Computed values

DFT (PBEsol) gives the neutral Ge vacancy in rhombohedral Si<sub>3</sub>Ge<sub>3</sub>N<sub>8</sub> (R3, No. 146) (supercell of 28 atoms) a mean radial shift ⟨Δr⟩ of the defect's first neighbours (negative if inward) of 0.001 Å and a maximum atomic displacement in the host lattice of 0.124 Å.